We ran r²SCAN+rVV10 on a ruthenium substitutional on gallium (Ru_Ga) (site 2 of 2) in CaGa4O7 (space group C2/c, no. 15) (1 of 16 replaced) and found that its total spin moment per cell is 1 μB.

When a neutral Eu-on-Mg antisite in EuMg2H6 (space group P4/mmm) (36-atom cell) is calculated with r²SCAN+SOC (remark: doubtful), the total spin moment per cell is 34.89 μB, the maximum local spin moment is 6.544 μB and the maximum absolute local orbital moment is 0.190 μB.

When a neutral As vacancy (site 1 of 3) in TeAs2 (space group P-3m1) (63-atom cell) is calculated with rVV10 (remark: doubtful), the total spin moment per cell is 0.363 μB and the maximum local spin moment is 0.019 μB.

We ran BEEF-vdW on a neutral Y vacancy (site 1 of 3) in Y4S3O4 (space group Amm2) (33-atom cell) (remark: doubtful: the moment doesn't fit the electron count, so bands are partly filled on this k-mesh) and found that its total spin moment per cell is 1.517 μB and its maximum local spin moment is 0.322 μB.